First-principles data

Formula, Space group, Theory, Volume [Å^3/atom]
CdBe71, "P-62m, No. 189", r2SCAN, 8.1
Os2RuSc3P3, "Amm2, No. 38", r2SCAN, 14.9
RbOH, "Pnma, No. 62", r2SCAN, 16.8
Ta2AsSe2, "R3m, No. 160", r2SCAN+rVV10, 20.0
BePt2, "Fm-3m, No. 225", PBE, 13.9
ScTlSe2, "P-3m1, No. 164", r2SCAN+rVV10, 25.9
Pr3Mg2Pd6, Im-3m, r2SCAN, 21.0
ScCsO2, "P6_3/mmc, No. 194", r2SCAN+rVV10, 15.9